Computed values

crystal & symmetry & case & theory & E_surf [J/m²] \\
\hline
NiPdSi2 & P21/m, monoclinic & (11-1) face, no spin & r²SCAN & 1.50 \\